Calculated properties

Within r²SCAN, CoRuAl [F-43m] is found to have a cell volume per atom of 15.6 Å³/atom.
Within MACE-MPA-0+D3(BJ) (machine-learned potential), tetragonal barium oxide [P4/nmm, no. 129] is found to have a cell volume per atom of 21.8 Å³/atom.